First-principles data

When La2Te2S in R-3m (+3% biaxial strain in the (0001) plane) is calculated with HSE06+D3, the out-of-plane strain ε_⊥ for the (0001) orientation is -2.304 %.
When 9R-barium ruthenate in R3̄m is calculated with LDA, the theoretical band-gap energy is 0.00 eV.
When Ti₂MnSe₃S₃ in Cm is calculated with GGA-PBEsol, the near-Fermi-level density of states (DOS, window half-width ≈ 0.2 eV) is 0.257 states/eV per atom, the spin polarization near the Fermi level is -22.26 % and the largest single-site spin moment (m_max) is 2.801 μB.
When RbAlS₂ in Immm is calculated with GGA-PBEsol, the conduction-band effective mass is 0.32 m_e.
We ran HSE on stannite-type copper zinc germanium sulfide (+3% [001]/[100] shear strain) and found that its theoretical band-gap energy is 1.67 eV. In experiments on unstrained Cu2ZnGeS4 (stannite, I-42m), the band gap is 2.25 eV (300 K, direct).
When InNi8CuSn2 in P3m1 is calculated with r²SCAN, the E_form is -0.03 eV per atom.
When Ti2Al2C3 in C2/m is calculated with OFR2, the near-Fermi-level density of states (DOS, window half-width ≈ 0.2 eV) is 0.344 states/eV per atom.
When Zr2NbWN4 in C2/m is calculated with r²SCAN, the E_form is -1.27 eV per atom.
When TiSnPtS6 in P3m1 is calculated with rev-vdW-DF2, the theoretical minimum vertical band gap is 0.338 eV.
We ran SCAN0 on GaAl7P2As6 in Pm and found that its theoretical minimum vertical band gap is 2.979 eV.
We ran BEEF-vdW on TaW₂Rh in Fm3̄m and found that its V/N is 16.3 Å^3/atom.
When Pt10CdIn in Cmmm is calculated with PET-MAD-S 1.6 (machine-learned potential), the V/N is 15.9 Å^3/atom.